| Compound | System | Functional | Remark | Result |
|---|---|---|---|---|
| C vacancy near the 4H-SiC/nitrided SiO2 interface, polar faces | 0.8 Å into the 4H-SiC from interface 2, the C face, (000-1), of 4H-SiC against nitrided SiO2, at a site bonded to 1 O + 3 Si, Fermi level at the VBM of 4H-SiC, against graphite | DFT (r2SCAN) | one site in one model; the defect moves or rebonds away from this site; not checked against measurements | formation energy, charge state +2 -0.39 eV |
| F at an interstitial site in amorphous In-Ga-Zn oxide (In:Ga:Zn = 2:1:1 at. ratio) | at a site where it sits at charge -1 as a fluoride ion, F bonded to In at 2.14 Å, Zn at 2.26 Å and Ga at 2.30 Å, EF at the CBM, referenced to ½F2 | HSE06 (relaxed in HSE06) | a learned potential made the glass; not checked against measurements; one site in one model; includes a lasting rearrangement of the glass | formation energy of the defect in the -1 charge state -3.07 eV |
| HCOO adsorbate on Mo(321) precovered with acetylacetonate (acac) at an areal density of 1.8 nm⁻² | 1.67 nm² cell, acac: acetylacetonate | RPBE//rev-vdW-DF2 | the same calculation in rev-vdW-DF2 missed its lab check on clean surfaces; the layer has a lower arrangement that the search missed | E_f [H2O(g)/CH4(g)/H2(g) reference] 0.80 eV |
| c-[C(CH)CCCHCH] adsorbed on Ni2Al3(10-11) with Al termination | - | rev-vdW-DF2 | this method missed its lab check | formation energy relative to CH4(g) and H2(g) 6.65 eV |
| TiCp2 adsorbed on Si/Ti-terminated C54-TiSi2(131) (axes a < b < c) | - | r2SCAN+rVV10//rev-vdW-DF2 | the same calculation in rev-vdW-DF2 missed its lab check; an adsorbate's ring lies on the surface, and has nearly left its metal | formation energy, ΔE_form, using solid Ti, CH4 gas and H2 gas as references 8.65 eV |
| near-interface V_Ga for SiO2 on polar-face Al0.25Ga0.75N | 5.8 Å into the Al0.25Ga0.75N from interface 1, the metal face, (0001), of Al0.25Ga0.75N against SiO2, at a site bonded to 4 N, Fermi level at the VBM of Al0.25Ga0.75N, against α-Ga | HISS | one site in one model; a hybrid's energy for a metal is a doubtful reference; not checked against measurements | formation energy, charge state -1 9.10 eV |
| NH2 adsorbed on Ru(10-15) precovered with 1.2 dmpd per nm² | 1.69 nm² cell, dmpd: 2,4-dimethylpentadienyl | optB88-vdW//rev-vdW-DF2 | the same calculation in rev-vdW-DF2 missed its lab check on clean surfaces | formation energy relative to NH3(g) and H2(g) -1.13 eV |
| near-interface H interstitial in the o-HfO2(100)/a-Al2O3 stack | 1.5 Å into the orthorhombic HfO2 from interface 1, bonded to 1 Hf + 1 O at charge +1, bonded to 2 Hf at charge -1, Fermi level at the VBM of orthorhombic HfO2, against H2 molecules | DFT (r2SCAN) | one site in one model; the H stays a proton, with its electrons on the stack's own atoms; not checked against measurements | formation energy, charge state 0 2.48 eV |
| Hf(N(CH3)2)3(NH3)Cp adsorbed on Hf/N-terminated HfN(100) | - | RPBE//rev-vdW-DF2 | the same calculation in rev-vdW-DF2 missed its lab check; some starts fell apart, so it may be short-lived | formation energy relative to Hf(s), CH4(g), NH3(g) and H2(g) 12.05 eV |
| interstitial oxygen near the interface between HfO2 and Si(001) | 0.6 Å into the Si from interface 2, the lower (001) face of Si against HfO2, bonded to 2 Si at charge 0, bonded to 1 Hf + 1 Si at charge -2, Fermi level at the VBM of Si, against O2 molecules | HISS | one site in one model; not checked against measurements | formation energy, charge state 0 -4.20 eV |
| O at an interstitial site in amorphous In-Ga-Zn oxide (In:Ga:Zn = 4:1:1 at. ratio) | at a site where it rests at charge 0 as a peroxide ion, with O bonded to Zn at 2.08 Å, In at 2.16 Å, and O bonded to In at 2.18 Å, In at 2.31 Å, Zn at 2.36 Å, Fermi level at the conduction band minimum, against ½O2 | hybrid DFT (HSE06) | a learned potential made the glass; not checked against measurements, and a related check on crystals missed; one site in one model | formation energy of the defect in the -2 charge state -0.47 eV |
| SiF3 on the Si-terminated PtSi(011) surface (axes b < a < c) with a precoverage of 10.1 Si per nm² | slab area 1.58 × 10⁻¹⁴ cm² per cell | rev-vdW-DF2 | this method missed its lab check on clean surfaces | E_f [HF(g)/SiH4(g)/H2(g) reference] -4.43 eV; change in adsorbate binding energy from the clean surface (positive = weakened, negative = strengthened) 0.24 eV |
| interstitial Cl in non-crystalline In-Ga oxide of metal ratio In:Ga = 1:5 | where at charge -1 it settles as chloride, Cl forming a 2.58 Å bond to In and a 2.65 Å bond to Ga, Fermi level at the bottom of the conduction band, ½Cl2 as the reference state | DD-PBE0 | a learned potential made the glass; not checked against measurements; one site in one model | formation energy of the defect in the -1 charge state -1.17 eV |
| Zn_Al near the a-Al2O3/a-InGaZnO4 interface | 5.0 Å into the amorphous Al2O3 from interface 1, at a site bonded to 5 O, Fermi level at the VBM of amorphous InGaZnO4, against hcp Zn and fcc Al | HISS | one site in one model; not converged with the cell's size; a hybrid's energy for a metal is a doubtful reference; not checked against measurements | formation energy, charge state -1 8.65 eV |
| Ga on Al's site near the interface of amorphous Al2O3 on amorphous InGaZn4O7 | 1.8 Å into the amorphous Al2O3 from interface 2, at a site bonded to 5 O, Fermi level at the VBM of amorphous InGaZn4O7, against α-Ga and fcc Al | hybrid DFT (HSE06) | one site in one model; a hybrid's energy for a metal is a doubtful reference; not checked against measurements | formation energy, charge state 0 2.94 eV |
| oxygen vacancy near the Al2SiO5/GaN(0001) interface | 3.3 Å into the amorphous Al2SiO5 from interface 1, the Ga face, (0001), of GaN against Al2SiO5, at a site bonded to 2 Al + 1 Si, Fermi level at the VBM of GaN, against O2 molecules | DFT (r2SCAN) | one site in one model; includes a wider rearrangement of the stack; not converged with the cell's size; a lower structure may be missing; not checked against measurements | formation energy, charge state +2 1.38 eV |
| CHCHCHC on the (100) surface of rhodium | - | optB88-vdW//rev-vdW-DF2 | the same calculation in rev-vdW-DF2 missed its lab check | formation energy relative to CH4(g) and H2(g) 3.56 eV |
| CH3CH2O on the methylcyclopentadienyl-modified Ir(111) slab (initial MeCp surface density 1.9 per nm²) | slab area 1.61 × 10⁻¹⁴ cm² per cell | rev-vdW-DF2 | this method missed its lab check on clean surfaces | E_f [CH4(g)/H2O(g)/H2(g) reference] 1.59 eV |
| CH3CH(CH3)NCHCNCH(CH3)CH3 on Co/Si-terminated CoSi(100) with 12.8 preadsorbed Si atoms per nm² | slab area 1.56 × 10⁻¹⁴ cm² per cell | rev-vdW-DF2 | this method missed its lab check on clean surfaces | E_f [CH4(g)/NH3(g)/H2(g) reference] 5.92 eV; change in adsorbate binding energy from the clean surface (positive = weakened, negative = strengthened) 0.42 eV |
| Ga at the Si site near the Si3N4-on-Al0.25Ga0.75N polar-face interfaces | 1.9 Å into the amorphous Si3N4 from interface 1, the metal face, (0001), of Al0.25Ga0.75N against Si3N4, at a site bonded to 4 N, Fermi level at the VBM of Al0.25Ga0.75N, against α-Ga and Si | hybrid DFT (HSE06) | one site in one model; the defect moves or rebonds away from this site; a hybrid's energy for a metal is a doubtful reference; not checked against measurements | formation energy, charge state 0 3.77 eV; formation energy, charge state -1 4.86 eV |
| interstitial O in amorphous In-Zn oxide (In:Zn = 1:2) | at a site where it rests at charge 0 as a peroxide ion, with O bonded to Zn at 1.97 Å, Zn at 2.08 Å, and O bonded to In at 2.13 Å, In at 2.23 Å, Zn at 2.42 Å, Fermi level at the conduction band minimum, against ½O2 | hybrid DFT (HSE06) | a learned potential made the glass; not checked against measurements, and a related check on crystals missed; one site in one model; includes a lasting rearrangement of the glass | formation energy of the defect in the -2 charge state 0.02 eV |
| interstitial O near the interface of SiO2 on Si0.75Ge0.25(110) strained to Si | 8.7 Å into the Si0.75Ge0.25 from interface 1, bonded to 2 Si at charge 0, Fermi level at the VBM of Si0.75Ge0.25, against O2 molecules | DFT (r2SCAN) | one site in one model; not checked against measurements | formation energy, charge state 0 -2.54 eV |
| Al(CH3CH(CH2)CH3)(CH3O) adsorbed on Al-terminated D023-ZrAl3(110) | - | rev-vdW-DF2 | this method missed its lab check | formation energy relative to Al(s), CH4(g), H2O(g) and H2(g) 1.11 eV |
| a Si vacancy near the interface of Al2O3 on 4H-SiC(0001) | 0.8 Å into the 4H-SiC from interface 1, the Si face, (0001), of 4H-SiC against Al2O3, at a site bonded to 3 C + 1 O, Fermi level at the VBM of 4H-SiC, against Si | hybrid DFT (HSE06) | one site in one model; includes a wider rearrangement of the stack; not checked against measurements | formation energy, charge state -2 11.55 eV |